DFT results

| Crystal | System | Method | Remark | Areal density of contacts from the film's Al to the electrode's Pt [per nm²] | Shortest length of contacts from the film's Al to the electrode's Pt [Å] | Mean length of contacts from the film's Al to the electrode's Pt [Å] |
|---|---|---|---|---|---|---|
| a shorted capacitor of wurtzite Al0.67Sc0.33N (0001) between Pt(111) electrodes | 8 cation planes thick, ordered alloy with zigzag chains of the rarer cation, fcc Pt strained to fit the film, abrupt single-domain model, with Ta in place of the metal of the electrode's first plane at its top interface, polarized toward the top interface, at the interface that the polarization points away from | r2SCAN+rVV10 | not checked against measurements; an electrode reconstructed | 21.7 | 3.01 | 3.04 |